trigonal MgLaAu₂Zn₂ in P-3m1 by AM05 (remark: doubtful: it includes the strain energy of another functional's geometry) => heat of formation -0.49 eV/atom